First-principles data

Calculations on WZ AlAs with GW (G₀W₀@PBE) yield a calculated band gap of 2.37 eV. Measurements on AlAs (F-43m) find a band gap of 2.13 eV (indirect).

Calculations on tetragonal Pb₂CdSn₃Te₆ (P4/mmm) with PBEsol yield a formation energy of -0.31 eV per atom.

With PBEsol, we obtain for orthorhombic Ta₂W₂CN₃ (Imm2) (uniaxial strain ∥ [100]: +2.4%, transverse dimensions constant) a density of states within about 0.2 eV of the Fermi level of 0.253 states/eV per atom, an energy relative to the unstrained cell of 12.21 meV/atom and a uniaxial stress, positive in tension of 15.50 GPa.

With PBE, we obtain for monoclinic La₄LiGaO₈ (C2/m) a mean electron effective mass of 0.93 electron masses.